First-principles data

Sc4Pt3Ag (space group R-3m), neutral Pt vacancy (14-fold site), 32-atom cell, from the pure elements by optPBE-vdW (remark: doubtful: it includes the strain energy of another functional's geometry) -> formation energy 2.81 eV
NbRu3Si2 (space group P4/mmm), Mn at the Ru position (Mn_Ru) (13-fold site), substitution level 1/12 by DFT (r2SCAN) -> mean density of states in a window of roughly ±0.4 eV centred on EF 0.507 states/eV per atom
half-Heusler TiNiSb, Cu at the Ni position (Cu_Ni), substitution level 1/8 by PET-OMat-S (machine-learned potential) -> substitution energy 1.48 eV
Hf2TiMoN2 (space group Amm2), (010) surface, 11.2 Å thick film by hybrid DFT (HSE06) -> theoretical Eg 0.00 eV